When an O atom (bonded to 3 Ga; 3.59 Å from the defect) at interstitial H (charge +1; as a hydroxyl; nearest metals Ga at 2.3 Å, Zn at 2.6 Å, Zn at 2.6 Å, Ga at 3.0 Å and Zn at 3.3 Å) in a-GaZnO (Ga:Zn = 2:1) is calculated with HSE06 on r2SCAN geometries (remark: such values missed their lab check; a learned potential made the glass), the NQCC C_Q for ¹⁷O is 5.32 MHz. We ran HSE06 on r2SCAN geometries on an O atom (bonded to 1 In and 2 Ga; 2.47 Å from the defect) at an O vacancy (charge 0; the missing O was bonded to 2 In and 2 Ga; nearest metals Ga at 1.5 Å, In at 1.8 Å, In at 2.2 Å, Ga at 2.5 Å and Ga at 3.7 Å) in a-InGaO (In:Ga = 1:2) (remark: such values missed their lab check; a learned potential made the glass) and found that its NQCC C_Q for ¹⁷O is 4.94 MHz. When an O atom (bonded to 2 Ga and 1 Zn; 1.61 Å from the defect) at interstitial H (charge -1; as a hydroxyl; nearest metals Zn at 2.2 Å, Zn at 2.4 Å, Ga at 2.5 Å, Ga at 3.0 Å and Ga at 3.0 Å) in a-GaZnO (Ga:Zn = 1:1) is calculated with HSE06 on r2SCAN geometries (remark: such values missed their lab check; a learned potential made the glass; metals trap two of the electrons; includes a lasting rearrangement of the glass), the NQCC C_Q for ¹⁷O is -3.92 MHz. When an O atom (bonded to 3 Ga; 2.72 Å from the defect) at an O vacancy holding one H (charge +1; as H on metal; the missing O was bonded to 3 Ga; nearest metals Ga at 1.8 Å, Ga at 2.0 Å, Ga at 2.1 Å, Ga at 3.1 Å and Ga at 3.6 Å) in amorphous In-Ga oxide (In:Ga = 1:5) is calculated with LAK on r2SCAN geometries (remark: such values missed their lab check; a learned potential made the glass), the NQCC C_Q for ¹⁷O is 4.77 MHz.